Computed values

formula & symmetry & system & method & remark & result \\
\hline
the Σ73 (981)[-111] symmetric tilt grain boundary in bcc Mo & - & - & DFT (r2SCAN) & not checked against measurements & W$_{sep}$ (to plain, relaxed crystal faces) 4.78 J/m2; energy per unit area to cleave the defect-free crystal along the boundary planes 6.26 J/m2 \\
amorphous oxide of In and Zn in the atomic ratio 2:1 & - & Zn atom (bonded to 4 O; 3.24 Å from the defect) at an O vacancy holding two H (charge 0; as two H on metals; the missing O was bonded to 2 In and 2 Zn; nearest metals Zn at 2.1 Å, In at 2.3 Å, In at 2.5 Å, In at 3.0 Å and Zn at 3.3 Å) & DFT (r2SCAN) & not checked against measurements; a learned potential made the glass; includes a lasting rearrangement of the glass; with the core hole its sign may differ & initial-state ΔBE(Zn 1s) vs. the Zn mean in the defect-free film -0.01 eV; initial-state zinc 1s core-electron binding energy minus that of the same atom without the defect 0.17 eV \\
complexation reaction [RuO(OH)$_4$] + C$_3$H$_4$O$_4$ ⇌ [RuO$_2$(C$_3$H$_3$O$_4$)(OH)(H$_2$O)] + H$_2$O in aqueous medium & - & ligand, in any protonation state: malonate & r²SCAN-D4/SMD//B3LYP-D4 with no outer waters & not checked against measurements, and ωB97M-V/SMD's mean absolute error on binding constants is 9.3 log units & log K$_{eq}$ at 25 °C -1.6 \\
Ta & P42/mnm & H trapped at a vacancy, the lowest of the inequivalent Ta sites, H next to 4 Ta, including the vacancy's formation, H taken from H2 gas & PBEsol on rescaled r²SCAN geometries & not checked against measurements & E$_{sol}$ (no ZPE) 2.12 eV; solution energy with zero-point vibrational energy (ZPVE) evaluated at the r2SCAN level 2.16 eV \\
Ga3AlP4 & P-43m & interstitial Ru, an ordered alloy, in the growth that favours it most, with chemical potentials relative to the elements of -0.7 eV for Ru & r²SCAN with HSE06 band edges & a lower state may be missing; an unsure finite-size correction; not checked against measurements & formation energy in the +3 charge state with the Fermi level at the valence band maximum 2.69 eV \\
O vacancy near the interface of HfO2/SiO2 on Si(001) (model 2) & - & 0.6 Å into the amorphous SiO2 from interface 3, the second interface of SiO2 with HfO2, at a site bonded to 1 Hf + 1 Si, Fermi level at the VBM of Si, against O2 molecules & HISS & one site in one model; a nearby site is lower; a lower state of another sort isn't counted; not checked against measurements & formation energy, charge state +2 5.87 eV \\
monoclinic HfO2 & P21/c & La on Hf's site next to interstitial Cu, charge +2, atom: Hf with 7 O at 2.04 to 2.21 Å and 1 Cu at 2.58 Å, 2.6 Å from the defect & HSE06 ΔSCF on r²SCAN geometries & such values missed their lab check, which had only other elements; the frozen core may make Hf's shifts 10 to 20% too large & E$_B$(Hf 4f) − E$_B$(Hf 4f, perfect crystal) 0.53 eV \\
COOH* → CO* + OH* on the Si/Ti-terminated C54-TiSi$_2$(131) surface, indexed with a < b < c & - & - & RPBE//rev-vdW-DF2 & not checked against measurements & reaction energy at infinite separation of the adsorbed species -1.32 eV \\